| Formula | Symmetry | Theory | Average of the 12 shortest interatomic distances from the Sn site [angstrom] |
|---|---|---|---|
| Sn2HfRuO6 | C2/m | PBEsol | 2.833 |